According to mTASK, rhombohedral B4C [R-3m] (on the r2SCAN structure) has a calculated energy gap of 2.22 eV. Experiment gives B4C (R-3m) a band gap of 2.09 eV (optical measurements).